1. boron oxide-I: DFT (r2SCAN) me* (∥ ab) 2.0 m_e, effective electron mass in the c direction 2.7 m_e
2. C16H17NO4SZn (space group P21, no. 4): r²SCAN+rVV10 electron effective mass along a direction 2° from [100] 6.4 m_e